Simulation summary

| compound | case | method | remark | core-level Ru 3d5/2 binding energy (from the Fermi level, calibrated to one measured line) [eV] | core-level Ru 3d5/2 binding-energy shift (relative to the substrate's own line) [eV] |
|---|---|---|---|---|---|
| uncovered (0001) face of ruthenium | surface Ru atom (bonded to 9 Ru, and to Cl of the adsorbate; level with the adsorbate-free surface's top heavy atom; one of 4 alike) beside intact adsorbed MoO2Cl2, surface coverage 0.99 nm⁻² | PBEsol ΔSCF on r2SCAN+rVV10 geometries | its lab check passed, but had no case like this; partly dissociated, with a bond stretched by over 18%; at best metastable, as a reacted form is lower | 279.71 | -0.28 |